Simulation summary

Task: estimate the PBEsol on HSE06+D3(BJ) geometries result for an O dangling bond (backed by one Hf) (charge -1; 1.0 Å into the amorphous HfO2 from the interface; nearest its centre are O at 0.0 Å, Hf at 1.8 Å and O at 3.0 Å) in a stack of a-HfO$_{2}$/1L-WSe$_{2}$ heterostructure (remark: atoms' shifts narrowly missed their lab check; one small model of the interface).
Answer: initial-state contribution to the defect-induced O 1s binding-energy shift of an atom 0.0 Å from the defect's center -1.59 eV, initial-state contribution to the defect-induced Hf 4f binding-energy shift of an atom 1.8 Å from the defect's center -1.22 eV, initial-state contribution to the defect-induced O 1s binding-energy shift of an atom 3.0 Å from the defect's center -0.24 eV, initial-state contribution to the defect-induced Se 3d binding-energy shift of an atom 3.0 Å from the defect's center -0.15 eV, defect-induced initial-state O 1s binding-energy shift for one atom 3.1 Å from the defect center (lower-valued of 2 site types at that distance) -0.38 eV and change in O 1s binding energy on introducing the defect (initial-state model, 2-atom average for the higher-valued of 2 kinds of site 3.1 Å from the defect centre) -0.17 eV